Computed values

Formula; Symmetry; Theory; Remark; Magnetization M [μB/atom]
orthorhombic Sr₂Co₃Ag₄; Fmmm; PBEsol; not the ground state; 0.43